Q: What does GGA-PBEsol give for trigonal Cl6KMgSb (space group P312)?
A: The compression modulus is 16 GPa.

Task: estimate the GGA-PBEsol result for orthorhombic As2CoRh (space group Pmn2_1).
Answer: compression modulus 176 GPa

Task: estimate the PET-OMat-S (machine-learned potential) result for orthorhombic AlAs2In2Sb (space group Imm2).
Answer: compression modulus 48 GPa

Q: What does rVV10 give for SnWMoSe6 (space group Cm)?
A: The compression modulus is 35 GPa.

Task: estimate the rVV10 result for trigonal Al3As3SSe2Si3 (space group P31m).
Answer: compression modulus 34 GPa

Q: What does r²SCAN give for hexagonal Cu2MgSc (space group P6_3/mmc)?
A: The compression modulus is 87 GPa.

Task: estimate the PET-MAD-S 1.6 (machine-learned potential) result for Lu2WO6 (space group I-42m).
Answer: compression modulus 138 GPa

Q: What does GGA-PBEsol give for tetragonal BiCa4ClTe2 (space group I4/mmm)?
A: The compression modulus is 36 GPa.

Task: estimate the GGA-PBEsol result for NbPtSi (space group P63mc).
Answer: compression modulus 203 GPa

Q: What does GGA-PBEsol give for orthorhombic Pt5Re (space group Cmmm)?
A: The compression modulus is 303 GPa.

Task: estimate the PET-MAD-S 1.6 (machine-learned potential) result for Sr2Ga2Al2TeS7 (space group Cm).
Answer: compression modulus 36 GPa

Q: What does SevenNet-l3i5+D3(BJ) (machine-learned potential) give for tetragonal AgAlO4Zn2 (space group I-42m)?
A: The compression modulus is 123 GPa.